Calculated properties

## alpha-Al₂O₃, Hᵢ–Ca_Al pair, charge +2, spin 1, about C1 symmetry, nucleus: Al with 6 O at 1.80 to 2.19 Å, 2.19 Å from the atom with the most spin
DD-PBE0 on HSE06 geometries results
remark: the isotropic part lacks core polarization
isotropic component of the aluminum-27 hyperfine interaction: -12.9 MHz
²⁷Al anisotropic hyperfine constant b (A∥ = a + 2b): 0.31 MHz

## AlN, Zn_Al–Zn_Al pair, charge +1, spin 3/2, about Cs symmetry, nucleus: Al with 4 N at 1.87 to 1.91 Å, 1.91 Å from the atom with the most spin, mean of 2 alike, the higher in isotropic coupling's size of 2 such
DD-PBE0 on HSE06 geometries results
remark: the isotropic part lacks core polarization
isotropic component of the aluminum-27 hyperfine interaction: -8.13 MHz
²⁷Al anisotropic hyperfine constant b (A∥ = a + 2b): 0.42 MHz